{"compound": "reaction SiH3N(CH3)2* → N(CH3)2* + SiH3* on Co/Si-terminated CoSi(100) precovered with 3.2 Me-amd per nm²", "system": "1.56 nm² cell, Me-amd: N,N'-dimethylacetamidinate", "method": "optB88-vdW//rev-vdW-DF2", "remark": "the same calculation in rev-vdW-DF2 missed its lab check on clean surfaces' barriers; the layer has a lower arrangement that the search missed; only an estimate, as no saddle converged", "TS energy vs. gas-phase reactant [eV]": 1.28}
{"compound": "bare β-Si3N4(0001)", "system": "Si atom (in C5H16NSi2; bonded to N and 3 C) of reacted SiMe3(NHSiMe3) (split into C5H16NSi2 (on N and Si) and CH3 (on Si)), coverage 0.67 per nm²", "method": "r²SCAN ΔSCF on r²SCAN+rVV10 geometries", "remark": "its lab check passed, but had no case like this; the surface is metastable, as it has a lower form; other products may be lower", "E_B(Si 2p3/2) (adsorbate-free surface E_vac = 0, calibrated to one experimental line) [eV]": 107.06, "ΔE_B(Si 2p3/2) relative to the substrate line [eV]": 0.25, "initial-state part of BE(Si 2p3/2) − BE(substrate Si 2p3/2) [eV]": -0.08, "final-state term of ΔE_B(Si 2p3/2) relative to the substrate peak [eV]": 0.33}
{"compound": "the aqueous cleavage of the Ge-O bond of Ge(OH)3-OGe(OH)3 (a cluster model of GeO2) by acid hydrolysis with H3O⁺", "system": "1 further explicit water, etchant at 1 mol/L, associative path", "method": "ωB97M-V/SMD//B3LYP-D4", "remark": "this method missed its lab check; the change with temperature is unreliable; with so few waters the barrier may be far off", "ΔG‡(80 °C, largest rise from reactants or any earlier minimum) [kJ/mol]": 60.2, "log10 of the Eyring rate constant per bond (s⁻¹) at 80 °C and 1 M etchant": 4.0, "ΔG‡(160 °C, largest rise from reactants or any earlier minimum) [kJ/mol]": 74.3, "log10 of the Eyring rate constant per bond (s⁻¹) at 160 °C and 1 M etchant": 4.0}
{"compound": "amorphous ternary oxide containing indium and gallium in a mole ratio of 2 to 1", "system": "O atom (neighbours Ga at 1.90 Å (which has 4 O), In at 2.13 Å (5 O), In at 2.29 Å (6 O); 2.23 Å from the defect) at an O vacancy (charge +1; the missing O was bonded to 2 In and 1 Ga; nearest metals In at 2.0 Å, Ga at 2.0 Å, In at 2.0 Å, In at 3.5 Å and In at 3.9 Å)", "method": "HSE06 on r²SCAN geometries", "remark": "a learned potential made the glass; the structure isn't a minimum in HSE06; it may ionize in a larger cell; this form is never the stable one in HSE06", "N_s↑ − N_s↓ in the atom's PAW sphere [electrons]": 0.006, "p component of the local spin magnetization in the PAW sphere [electrons]": 0.047}